r²SCAN+rVV10 run on OH-terminated α-cristobalite SiO2(101) with 4.9 single Si-OH groups per nm², band of the rock of CH3 bonded to Si (the highest in wavenumber of 3 such; 3 modes per cell) at the reacting site before the step O-SiMe3* + AlCl3 → O-AlCl2* + SiMe3Cl (earlier: SiMe3(NMe2) binds at O-H and loses NMe2 as HNMe2), 1.6 nm² cell (remark: not checked against measurements) finished: IR band intensity per simulation cell (electric field along the surface normal) = 15 km/mol